Simulation summary

With r²SCAN, we obtain for HfZrMo4O16 in C2 (+1% biaxial strain in the (001) plane, other dimensions held) a mean distance to the nearest neighbour of 1.834 Å, a shortest distance from Hf to its first shell of neighbours of 2.122 Å and a longest distance from Hf to its first shell of neighbours of 2.314 Å.
With PBEsol, we obtain for EuNiGe3 in I4mm (on the lattice of EuPtGe3) a mean distance to the nearest neighbour of 2.557 Å and a mean distance from the Ni site to its 5 nearest neighbours of 2.404 Å.